DFT results

We ran HSE06 hybrid DFT on the (100) facet of bismuth oxysulfide (No. 58) (5.7 Å film) and found that its calculated VBM–CBM gap is 2.03 eV.
We ran r2SCAN meta-GGA on the (10-10) facet of AuCu5 (No. 189) (15.6 Å film) and found that its calculated VBM–CBM gap is 0.00 eV.
We ran rMS-RPBEl on MgHf2Ni4Al (No. 164) and found that its calculated VBM–CBM gap is 0.00 eV.
When Ba2AsH (No. 129) is calculated with DFT (PBEsol), the calculated VBM–CBM gap is 0.57 eV.
We ran HSE06 hybrid DFT on RuCo2Cu2Al5 (Amm2) and found that its calculated VBM–CBM gap is 0.00 eV.
We ran HSE06 hybrid DFT on the (100) facet of SrCo2Ga5 (No. 71) (7.9 Å film) and found that its calculated VBM–CBM gap is 0.00 eV.
When the (110) surface of RuFe2Al3 (P4/mmm) (8.2 Å film) is calculated with HSE06 hybrid DFT, the calculated VBM–CBM gap is 0.00 eV.
We ran HSE06 hybrid DFT on the (110) facet of Ca2AgIn (No. 225) (5.3 Å film) and found that its calculated VBM–CBM gap is 0.00 eV.
When YScAsTe (No. 160) is calculated with optPBE-vdW, the calculated VBM–CBM gap is 0.00 eV.
When Sc4Si3GeO14 (No. 1) is calculated with mBJ, the calculated VBM–CBM gap is 5.78 eV.
When the (001) facet of RbBeI3 (No. 12) (6.0 Å film) is calculated with HSE06 hybrid DFT, the calculated VBM–CBM gap is 5.01 eV.
We ran HSE06 hybrid DFT on the (10-10) facet of ScTiSnN (No. 186) (13.7 Å film) and found that its calculated VBM–CBM gap is 0.00 eV.
When the (100) facet of Zn2CdTe3 (No. 36) (6.6 Å film) is calculated with SG4, the calculated VBM–CBM gap is 2.18 eV.
When RhPS (No. 198) is calculated with HSE06 hybrid DFT, the calculated VBM–CBM gap is 2.30 eV.
We ran DFT-LDA on the (100) facet of okayamalite (Ca2B2SiO7) (10.6 Å film) and found that its calculated VBM–CBM gap is 4.75 eV.
When La4AgIn (No. 123) is calculated with OFR2, the calculated VBM–CBM gap is 0.00 eV.
When Sc4SbTe4 (C2/m) is calculated with r²SCAN+SOC, the calculated VBM–CBM gap is 0.00 eV.
We ran vdW-DF3-opt1 on the (11-20) facet of Ta3MoGa2C2 (No. 156) (4.6 Å film) and found that its calculated VBM–CBM gap is 0.00 eV.
When the (100) surface of Co3Ga2Ge2 (Immm) (9.7 Å film) is calculated with HSE06 hybrid DFT, the calculated VBM–CBM gap is 0.00 eV.
We ran HSE06 hybrid DFT on a (001) film of Lu2ZrO5 (about 11 Å thick (on the ordered crystal's own axes), with Y for the outermost Lu) and found that its calculated VBM–CBM gap is 4.35 eV.
We ran DFT-LDA on the (010) facet of Ta3Mo (No. 11) (9.2 Å film) and found that its calculated VBM–CBM gap is 0.00 eV.
We ran HISS on the (001) surface of BaPt4B4 (I4/m) (3.5 Å film) and found that its calculated VBM–CBM gap is 0.00 eV.
We ran DFT (PBEsol) on ZnCd5S5Se (No. 3) and found that its calculated VBM–CBM gap is 1.00 eV.
When a (111) film of Pd6Zn2B (about 9 Å thick (on the ordered crystal's own axes), with Rh for the outermost Pd) is calculated with HSE06 hybrid DFT, the calculated VBM–CBM gap is 0.00 eV.
When Ge2Mg2Se2STe (No. 8) is calculated with HSE06 hybrid DFT, the calculated VBM–CBM gap is 1.17 eV.
We ran HSE06 hybrid DFT on the (110) surface of VPd5Cu4 (P4/mmm) (8.5 Å film) and found that its calculated VBM–CBM gap is 0.00 eV.
We ran HISS on the (110) facet of ScRuIn (No. 107) (11.8 Å film) and found that its calculated VBM–CBM gap is 0.00 eV.
We ran HSE06 hybrid DFT on the (001) facet of LiYS2 (No. 141) (11.0 Å film) and found that its calculated VBM–CBM gap is 2.74 eV.
When the (110) surface of Ru4PdSi5 (P4/mmm) (4.1 Å film) is calculated with DFT (PBEsol), the calculated VBM–CBM gap is 0.00 eV.
We ran HISS on the (100) facet of SrZnOTe (No. 36) (6.4 Å film) and found that its calculated VBM–CBM gap is 3.49 eV.
We ran rMS-RPBEl on the (11-20) surface of AgSb3 (R-3m) (12.6 Å film) and found that its calculated VBM–CBM gap is 0.00 eV.
When the (100) surface of V2WSi2 (P4/mbm) (9.7 Å film) is calculated with r2SCAN meta-GGA, the calculated VBM–CBM gap is 0.00 eV.